DFT results

The reaction AlCl2* + F* → Al vacancy + AlFCl2(g) at a top Al atom (originally bonded to 6 F) on 6-coordinate surface site on α-AlF3(01-12) (in-plane supercell area: 1.92 nm2) was studied in HSE06-D3(BJ)//r²SCAN+rVV10 (remark: not checked against measurements; a state may be metastable), where its E_des of the etch product equals 4.55 eV.

The reaction Zr(C2H5)3* + F* → Zr vacancy + ZrF(C2H5)3(g) at a top Zr atom (originally bonded to 6 F) on amorphous-phase ZrF4 (in-plane supercell area: 1.39 nm2) was studied in HSE06-D3(BJ)//r²SCAN+rVV10 (remark: not checked against measurements; one site of one small amorphous model), where its E_des of the etch product equals 2.72 eV.

Within RPBE//r²SCAN+rVV10, the reaction Ca(CO)2* + 2 F* → Ca vacancy + CaF2(CO)2(g) at a top Ca atom (originally bonded to 7 F) on (111) surface of CaF2 (in-plane supercell area: 1.52 nm2) (remark: not checked against measurements; a state may be metastable) is found to have an E_des of the etch product of 1.40 eV.

Within rev-vdW-DF2//r²SCAN+rVV10, the reaction Ba(HCOO)2* → Ba vacancy + Ba(HCOO)2(g) at a top Ba atom (originally bonded to 7 F) on BaF2(111) (1.48 nm² cell) (remark: not checked against measurements) is found to have an E_des of the etch product of 4.78 eV.

Within HSE06-D3(BJ)//r²SCAN+rVV10, the reaction CuCl(CO)2* + H* (on O) → Cu vacancy holding 1 H + CuCl(CO)2(g) at a top Cu atom (originally bonded to 1 O) on bare Cu2O(111) (1.24 nm² cell) (remark: not checked against measurements; a state may be metastable; its electronic state is in doubt) is found to have an E_des of the etch product of 2.93 eV.

The reaction Zn(en)* + 2 F* → Zn vacancy + ZnF2(en)(g) (en = ethylenediamine) at a top Zn atom (originally bonded to 5 F) on ZnF2(110) (1.65 nm² cell) was studied in RPBE//r²SCAN+rVV10 (remark: not checked against measurements), where its E_des of the etch product equals 2.32 eV.

The reaction Co(hfac)* + F* → Co vacancy + CoF(hfac)(g) at a top Co atom (originally bonded to 5 F) on (110) surface of CoF2 (in-plane supercell area: 1.25 nm2) was studied in RPBE//r²SCAN+rVV10 (remark: not checked against measurements; its electronic state is in doubt), where its E_des of the etch product equals 0.69 eV.

The reaction Co(en)* + 2 Cl* → CoCl2(en)(g) (en = ethylenediamine) at the added Co atom (originally bonded to 4 Cl) on CoCl2(10-14) carrying one additional CoCl2 formula unit (in-plane supercell area: 1.49 nm2) was studied in HSE06-D3(BJ)//r²SCAN+rVV10 (remark: not checked against measurements), where its E_des of the etch product equals 1.69 eV.

The reaction La(OiPr)3* → La vacancy + La(OiPr)3(g) at a top La atom (originally bonded to 9 F) on (0001) surface of LaF3 (in-plane supercell area: 1.33 nm2) was studied in HSE06-D3(BJ)//r²SCAN+rVV10 (remark: not checked against measurements), where its E_des of the etch product equals 6.75 eV.

Within rev-vdW-DF2//r²SCAN+rVV10, the reaction Hf(py)* + 4 F* → Hf vacancy + HfF4(py)(g) (py = pyridine) at a top Hf atom (originally bonded to 6 F) on amorphous-phase HfOF2 (in-plane supercell area: 1.39 nm2) (remark: not checked against measurements; a state may be metastable; one site of one small amorphous model) is found to have an E_des of the etch product of 2.41 eV.

Within ωB97M-V//r²SCAN+rVV10, the reaction NiCl2(NH3)* + 2 H* (on O) → Ni vacancy holding 2 H + NiCl2(NH3)(g) at a top Ni atom (originally bonded to 5 O) on clean (100) surface of NiO (in-plane supercell area: 1.38 nm2) (remark: not checked against measurements) is found to have an E_des of the etch product of 2.86 eV.

The reaction Si(HCOO)4* + 4 H* (on O) → Si vacancy holding 4 H + Si(HCOO)4(g) at a top Si atom (originally bonded to 4 O) on amorphous SiO2 with 1.4 free OH per nm² (1.45 nm² cell) was studied in rev-vdW-DF2//r²SCAN+rVV10 (remark: not checked against measurements; a state may be metastable; another Si also takes a fifth neighbour, which the equation doesn't show; one patch of a glass that a learned potential made; the site is in a strained three-membered ring; the surface is metastable, as it has a lower form), where its E_des of the etch product equals 1.85 eV.

Within rev-vdW-DF2//r²SCAN+rVV10, the reaction Sn(tfac)3* + F* → Sn vacancy + SnF(tfac)3(g) (tfac = trifluoroacetylacetonate) at a top Sn atom (originally bonded to 5 O and 1 F) on fluorinated rutile SnO2(110) surface with F coverage of 9.3 nm⁻² (in-plane supercell area: 1.29 nm2) (remark: not checked against measurements; a state may be metastable; crowded by its periodic images; sensitive to the slab's thickness) is found to have an E_des of the etch product of 2.55 eV.

Within rev-vdW-DF2//r²SCAN+rVV10, the reaction In(N2H4)* + 3 F* → In vacancy + InF3(N2H4)(g) at a top In atom (originally bonded to 6 F) on (01-12) surface of InF3 (in-plane supercell area: 1.17 nm2) (remark: not checked against measurements) is found to have an E_des of the etch product of 4.34 eV.

The reaction Hf(CNCH3)2* + 4 Cl* → Hf vacancy + HfCl4(CNCH3)2(g) at a top Hf atom (originally bonded to 4 O and 3 Cl) on chlorinated monoclinic HfO2(-111) surface at a Cl coverage of 9.2 nm⁻² (in-plane supercell area: 1.31 nm2) was studied in rev-vdW-DF2//r²SCAN+rVV10 (remark: not checked against measurements; a state may be metastable; includes the strain of a crowded layer; may include a rearrangement of the surface), where its E_des of the etch product equals 1.76 eV.

Within rev-vdW-DF2//r²SCAN+rVV10, the reaction Al(N2H4)2* + 3 F* → Al vacancy + AlF3(N2H4)2(g) at a top Al atom (originally bonded to 3 F and 3 O) on fluorinated α-Al2O3(0001) with 10.2 F/nm² (rebuilt surface, 1.37 nm² simulation cell) (remark: not checked against measurements; a state may be metastable; the surface has many rebuilt forms, and lower ones may exist) is found to have an E_des of the etch product of 5.32 eV.